Computed values

The reaction O-SiHCl2* + H2O2 → O-SiHCl(OOH)* + HCl (co-reactant's ligand exchange; following O-H* + SiHCl3 → O-SiHCl2* + HCl; the grafted Si is bonded to one O of the surface) on α-cristobalite SiO2(101) with a single-silanol surface concentration of 4.9 × 10¹⁴ cm⁻² (periodic cell with a 1.63 nm² cross section) was studied in HSE06-D3(BJ)//r²SCAN+rVV10, where its E_LUMO of the reacted slab vs. vacuum (any gas-phase product removed) equals -1.36 eV.